DFT results

- NiPtY₂C (space group P4/mmm), neutral Ni vacancy defect, 30 atoms per supercell: N12 electronic DOS in a window of about ±0.4 eV centered on the Fermi energy 0.550 states/eV per atom